Simulation summary

Within r2SCAN+rVV10, monoclinic C₄Cl₆ [C2, no. 5] is found to have a lattice energy of 62.3 kJ mol⁻¹. Within r2SCAN+rVV10, monoclinic Hg₇O₆F₂ [C2, no. 5] is found to have a lattice energy of 626.3 kJ mol⁻¹ and a lattice energy E_latt excluding the dispersion term of 423.7 kJ mol⁻¹.